First-principles data

With r²SCAN, we obtain for Mg₂AgAlTe₄ (space group I4̄2m) a hole mass (harmonic mean over directions) of 0.499 m_e. With r²SCAN, we obtain for TiTa₃ (space group Cmcm) a volume of 18 Å³ per atom. Calculations on rock-salt HfN (space group Fm3̄m) ((111) in-plane biaxial strain of +2%, no out-of-plane cell relaxation) with r2SCAN+D3(BJ)-ATM+SOC yield a resistivity times mean free path, ρλ (in the basal plane) of 6.998 10⁻¹⁶ Ω m², a resistivity times mean free path, ρλ (along c) of 7.089 10⁻¹⁶ Ω m², an energy relative to the unstrained cell of 18.12 meV/atom and a mean in-plane stress, positive in tension of 12.05 GPa. Calculations on HfZr2O6 (space group Cm) with LDA (remark: doubtful: it includes the strain energy of another functional's geometry) yield a formation energy of -3.8 eV per atom. With HSE, we obtain for BaZnOTe (space group P6₃mc) a theoretical band gap of 3.0 eV. Calculations on CaSnF₆ (space group Fm3̄m) with r2SCAN0 yield a theoretical band gap of 9.5 eV. Calculations on B₄PAsSb₂ (space group Amm2) with GGA-PBEsol yield a lowest optical phonon at the zone centre (negative if imaginary) of 95.41 cm⁻¹. With r²SCAN, we obtain for Sc₆NiRu₂Ir₃ (space group C2/m) a lowest optical phonon at the zone centre (negative if imaginary) of 102.7 cm⁻¹.